DFT results

Q: What does the Bethe-Salpeter equation (on r²SCAN's bands) give for RbBiHf2O6 [R3]?
A: The lowest singlet exciton binding energy from the Bethe–Salpeter equation is 0.498 eV, the E(first bright exciton) − E(S_1) is 0.000 meV, the total oscillator strength of the lowest bright exciton is 1.18 per nm³, the oscillator strength of the first bright exciton along its strongest polarization direction is 1.8 per nm³ and the exciton singlet–triplet splitting is 202.8 meV.

Q: What does PBE give for Ti4FeSiSb2 [I4/mcm]?
A: The mean atomic volume is 16.8 Å³ per atom.